{"compound": "RbF (rubidium fluoride)", "space_group": "Fm3̄m", "system": "(001) facet, 8.2 Å slab", "method": "HSE06@PBE", "E_vac − E_CBM [eV]": 0.65}